Simulation summary

With DFT-PBEsol, we obtain for the W<sub>Pa</sub> defect in PaP<sub>2</sub> in No. 129 (1 in 8) a substitution energy of 3.58 eV.
Calculations on the Be<sub>In</sub> defect in antiperovskite Sc<sub>3</sub>InN in No. 221 (1 in 8) with PET-MAD-S 1.6 (machine-learned potential) yield a substitution energy of 1.52 eV.
With r²SCAN+rVV10, we obtain for W substituting for Ta in L12 TaIr3 in Pm-3m (1 in 8) (remark: doubtful: it includes the strain energy of another functional's geometry) a substitution energy of 1.72 eV.
Calculations on Ga substituting for Si (next to 6 Ti) in WTi5C4Si2 in P3m1 (1 in 8) with DFT-r2SCAN yield a substitution energy of 0.00 eV.
With SevenNet-l3i5+D3(BJ) (machine-learned potential), we obtain for P substituting for S (site 2 of 5) in W2MoS5Te in P3m1 (1 in 20) a substitution energy of 1.05 eV.
With DFT-r2SCAN, we obtain for the Bi<sub>Sb</sub> defect (7-fold site) in Ba<sub>5</sub>Sb<sub>4</sub> in No. 14 (1 in 16) a substitution energy of 0.34 eV.
With OFR2, we obtain for Zr substituting for Ti in TiTa2Nb5 in I4/mmm (1 in 4) (remark: doubtful: it includes the strain energy of another functional's geometry) a substitution energy of 0.21 eV.
Calculations on the As<sub>N</sub> defect (site 1 of 3) in In<sub>2</sub>Al<sub>2</sub>N<sub>3</sub>P in No. 6 (1 in 12) with DFT-HSE06 (remark: doubtful: it includes the strain energy of another functional's geometry) yield a substitution energy of -0.20 eV.
With DFT-r2SCAN, we obtain for the Pt<sub>Ta</sub> defect in wolframite InTaO<sub>4</sub> (1 in 4) a substitution energy of 10.23 eV.
With DFT (LDA), we obtain for Mg substituting for Tl in TlCuPSe3 in P21/c (1 in 8) (remark: doubtful: it includes the strain energy of another functional's geometry) a substitution energy of 0.65 eV.
With PET-OMat-S (machine-learned potential), we obtain for the Pb<sub>Si</sub> defect (site 3 of 5) in Sn<sub>3</sub>Ge<sub>4</sub>Si<sub>5</sub> in No. 6 (1 in 10) a substitution energy of 0.71 eV.
Calculations on the Mo<sub>Ti</sub> defect in TiRu<sub>2</sub>NiAl<sub>2</sub> in No. 99 (1 in 4) with OFR2 (remark: doubtful: it includes the strain energy of another functional's geometry) yield a substitution energy of 1.91 eV.